Calculated properties

At the r2SCAN+rVV10 level, polar orthorhombic HfO₂ (space group Pca2₁) ((111) film, equibiaxial strain 0%, lowest known unconstrained path from this search for polarization switching in 32 f.u.) (remark: not checked against measurements) shows a transition-state energy for polarization switching, relative to the initial polar state of 62.4 meV per formula unit.